{"compound": "C₁₇H₁₁Cl₂N₃O", "space_group": "P1̄, #2", "method": "r2SCAN+rVV10", "electron effective mass m* [m_0]": 4.90}